DFT results

We ran HSE06 on r2SCAN geometries on interstitial N at the Si core of the basal 90° Shockley partial in SiC (P63mc) (4H polytype, Burgers vector 1/3⟨1-100⟩, line along ⟨11-20⟩, glide plane (0001), core structure: glide set, with the single-period reconstruction, one defect per 12.3 Å of line) (remark: the same calculation in r2SCAN missed its lab check in Si) and found that its dislocation binding energy of the defect with charge 0, positive if attractive is 3.65 eV, its dislocation binding energy of the defect with charge +1, positive if attractive is 4.13 eV and its dislocation binding energy of the defect with charge -1, positive if attractive is 3.73 eV.